Computed values

compound  space group  case  method  remark  result
non-crystalline In-Ga oxide of metal composition In:Ga = 1:1  -  Ga atom (bonded to 5 O at 1.86 to 2.13 Å), defect-free, quenched sample 6  LAK on r2SCAN geometries  such values missed their lab check; a learned potential made the glass  ⁷¹Ga quadrupolar coupling constant C_Q 12.0 MHz
the reaction SiH2I2* → SiH2I* + I* on Si-terminated C54-TiSi2(111) precovered with 3.7 N(CH3)2 per nm²  -  1.36 nm² cell  optB88-vdW//rev-vdW-DF2  the same calculation in rev-vdW-DF2 missed its lab check on clean surfaces' barriers; the layer rearranges into a higher form than its reference, and a lower one may exist  reverse E<sub>a</sub> relative to isolated adsorbed products 1.05 eV
Al3Sc  Pm-3m  interstitial O next to a vacancy of Al, in a hole beside the vacant site  PBEsol  not checked against measurements  relative formation energy of O (most stable site = 0) under extreme Al-rich conditions, at which a native defect forms at no energy cost 1.44 eV; relative formation energy of O (most stable site = 0) under extreme Sc-rich conditions, at which a native defect forms at no energy cost 0.40 eV; E<sub>f</sub> − E<sub>f</sub>,min for O sites at mid-range chemical potentials 0.83 eV
non-crystalline In–Ga–Zn oxide with [In]:[Ga]:[Zn] = 4:2:3  -  In atom (neighbours O at 2.03, 2.13, 2.15, 2.20 and 2.21 Å; nearest metal Ga at 2.96 Å; 4.95 Å from the defect) at an O vacancy holding one H (charge 0; as H on metal; the missing O was bonded to 1 In, 1 Ga and 1 Zn; nearest metals Ga at 2.1 Å, Zn at 2.2 Å, In at 2.5 Å, Zn at 3.0 Å and Zn at 3.5 Å)  r²SCAN  a learned potential made the glass; it may ionize in a larger cell; this form is never the stable one in HSE06  s-channel spin population in the atom's projector augmented-wave sphere 0.006 electrons; α minus β p-electron population in the atom's PAW sphere 0.006 electrons; local d spin magnetization in the PAW sphere 0.004 electrons
solid Hf(C6H10NO)2(NEt2)2 (C6H10NO has SMILES CN=C(C)C=C(C)[O-])  -  molecular crystal, space group C2/c, 2 formula units per primitive cell, hypothetical packing copied from the Zr analogue  rev-vdW-DF2  -  frequency of the lowest optical mode at the Γ point 20 1/cm
pristine In<sub>0.5</sub>Ga<sub>0.5</sub>As (110) facet  -  surface In atom (bonded to 3 As, and to Cl of the adsorbate; 0.5 Å below the adsorbate-free surface's top heavy atom) beside intact adsorbed HfCl4, coverage 0.69 per nm²  r2SCAN+rVV10  the alloy is an ordered stand-in  shortest In–As bond length 2.59 Å; maximum bond distance r<sub>max</sub>(In–As) 2.63 Å; d(In–Cl_ads) 2.83 Å
rutile TiO2  P42/mnm  Ir on Ti's site, charge +2, spin 3/2, about D2h symmetry, nucleus: O with 3 Ti at 1.93 to 2.00 Å, 4.56 Å from the atom with the most spin, mean of 8 alike  r2SCAN on HSE06 geometries  the sign means little, as η is near 1  eQV_zz/h at the ¹⁷O nucleus -1.20 MHz
4H-SiC  P63mc  Nb on Si's site, 4H polytype, quasi-cubic (k) Si site, charge -1, 2 unpaired electrons, no free-carrier scattering, 1e20 defects/cm³, averaged over directions  HSE06 (partly with r2SCAN force constants) + T-matrix and Boltzmann transport  the same calculation in r2SCAN missed its lab check on dopants that give free carriers; leaves out scattering by the defect's spin or reorientation; rough, as its electronic state depends on the k-points  κ<sub>L</sub> (300 K, defect mass perturbation only) 206 W/m-K
protonolysis reaction Al(CH<sub>3</sub>)<sub>2</sub>Cl + CH<sub>3</sub>C(O)OH → Al(CH<sub>3</sub>C(O)O)(CH<sub>3</sub>)Cl + CH<sub>4</sub> in the gas phase  -  -  transition-state theory with Eckart tunneling on ωB97M-V//ωB97X-D3(BJ)  this method missed its lab check on rates; in ωB97M-V at 300 °C it's limited by collisions, so only an upper bound; overstated, as the saddle lies below the reactants  log₁₀ reaction probability per collision (100 °C, high-pressure limit) 0.0; log₁₀ reaction probability per collision (200 °C, high-pressure limit) 0.0; log₁₀ reaction probability per collision (300 °C, high-pressure limit) 0.0; log₁₀ reaction probability per collision (400 °C, high-pressure limit) -0.3
α-Al2O3  R-3c  Hf on Al's site next to Si on Al's site, charge 0, atom: Si with 3 O at 1.72 Å, part of the defect  HSE06 ΔSCF on r2SCAN geometries  such values missed their lab check; the frozen core may make Si's shifts 10 to 20% too large  Si 2p core-level shift with respect to Si_Al in the +1 charge state -3.00 eV
interstitial H near the interface of SiO2 on Si0.75Ge0.25(110) strained to Si  -  0.3 Å into the Si0.75Ge0.25 from interface 1, bonded to 2 Si at charge +1, bonded to 1 Si at charge -1  HSE06  one site in one model; a metastable level; its rebonding leaves an atom further out short of a bond; this method missed its lab check  (+1/0) charge transition level above the VBM of Si<sub>0.75</sub>Ge<sub>0.25</sub> 0.82 eV; depth of the (+1/0) level below the Si<sub>0.75</sub>Ge<sub>0.25</sub> conduction band minimum 0.07 eV; E<sub>t</sub> − E<sub>v</sub> (+1/0), a-SiO<sub>2</sub> 4.63 eV; separation between the amorphous SiO<sub>2</sub> conduction-band edge and the +1/0 trap level, E<sub>C</sub> − E<sub>t</sub> 2.84 eV; (0/-1) charge transition level above the VBM of Si<sub>0.75</sub>Ge<sub>0.25</sub> 0.23 eV; depth of the (0/-1) level below the Si<sub>0.75</sub>Ge<sub>0.25</sub> conduction band minimum 0.67 eV
a shorted capacitor of tetragonal (P4mm) PbTiO3 (001) between Cr(001) electrodes  -  16 cation planes thick, ending in TiO2 below and PbO above, bcc Cr strained to fit the film, abrupt single-domain model  LDA on r2SCAN+rVV10 geometries  not checked against measurements; an energy is sensitive to spin  [E(P↑) − E(P↓)]/A 1.08 J m-2
C-type yttrium oxide  -  zirconium–aluminum complex (Zr<sub>Y</sub>–Al<sub>Y</sub>), charge -1, on the Y site with 6 O at 2.25 to 2.33 Å, atom: O with 1 Al at 1.86 Å, 1 Zr at 2.23 Å and 2 Y at 2.34 to 2.45 Å, 1.9 Å from the defect  r²SCAN  -  QTAIM atomic charge of O in the ground state -1.55 e; O Bader charge variation ΔQ with respect to the perfect lattice -0.08 e
lead zirconate  Pbam, #55  copper interstitial (Cu<sub>i</sub>)  r2SCAN with HSE06 band edges  a lower state may be missing; the carriers may be the host's own; such peaks were too low in GaN  emission peak energy for radiative electron capture in charge state +2 1.04 eV
(001) SnF<sub>4</sub> surface  -  reaction Sn(DME)* + 4 F* → Sn vacancy + SnF4(DME)(g) (DME = 1,2-dimethoxyethane) at a top Sn atom (originally bonded to 6 F), 1.65 nm² cell  RPBE//r2SCAN+rVV10  not checked against measurements  energy change on desorption of the etch product 1.26 eV
Al<sub>7</sub>BN<sub>8</sub>  Cm, #8  substitutional yttrium on the aluminum site (Y<sub>Al</sub>), an ordered alloy, on the 4b site with 4 N neighbours at a mean 1.90 Å, with the pure elements as reservoirs  r2SCAN with HSE06 band edges  not converged with the cell's size; not checked against measurements  energy of defect formation with the Fermi level at the gap centre 1.23 eV